First-principles data

When a free-standing (011) film of 8 cation layers cut from polar orthorhombic (Pca21) Hf0.5Zr0.5O2 (polar axis c, Hf and Zr in alternate planes, with 2 H2O taken up on each face per 37 Å² cell) is calculated with r2SCAN on r2SCAN+rVV10 geometries (remark: not checked against measurements), the relative energy of the parent bulk polymorph, referenced to bulk monoclinic P21/c is 54.6 meV per cation.

When a free-standing (001) film of 6 cation layers cut from tetragonal (P42/nmc) HfO2 (indexed on a 3.6 × 3.6 × 5.2 Å cell, 2×1 cell, bare) is calculated with PBEsol on r2SCAN+rVV10 geometries (remark: not checked against measurements), the relative energy of the parent bulk polymorph, referenced to bulk monoclinic P21/c is 134.8 meV per cation.

We ran HSE06 on r2SCAN+rVV10 geometries on a freestanding ZrO2 membrane with (010) faces and 2 cation layers, derived from the polar oIII polymorph (Pca2_1) (polar axis c, bare) (remark: not checked against measurements) and found that its relative energy of the parent bulk polymorph, referenced to bulk monoclinic P21/c is 62.7 meV per cation.